{"formula": "wurtzite GaN", "case": "Nb on the Ga site, charge +1, spin 1/2, about C1 symmetry, nucleus: Ga with 4 N at 1.93 to 1.96 Å, 3.28 Å from the atom with the most spin, the higher in isotropic coupling's size of 2 such", "xc": "HSE", "remark": "the isotropic part lacks core polarization", "isotropic hf interaction constant a of ⁶⁹Ga [MHz]": 93.6, "anisotropic part (A∥ − a_iso)/2 of the ⁶⁹Ga hyperfine interaction [MHz]": 4.30}